{"compound": "Y-In-Al compound Y6In3Al", "space_group": "P2_1/m, no. 11", "method": "r²SCAN", "Y–Al nearest-neighbor distance [Å]": 3.03, "Y–In nearest-neighbor distance [Å]": 3.07}
{"compound": "PbZnUO5", "space_group": "C2/c", "method": "r²SCAN", "Zn–O nearest-neighbor distance [Å]": 1.95, "U–O nearest-neighbor distance [Å]": 1.99, "Pb–O nearest-neighbor distance [Å]": 2.39}
{"compound": "Ti-W compound TiW", "space_group": "P2_1/m, no. 11", "method": "r²SCAN", "nearest-neighbour W–W distance [Å]": 2.70, "nearest-neighbour Ti–Ti distance [Å]": 2.75}
{"compound": "Pa6C5H", "space_group": "C2/m, no. 12", "method": "r²SCAN", "Pa–C nearest-neighbor distance [Å]": 2.46, "Pa–H nearest-neighbor distance [Å]": 2.53}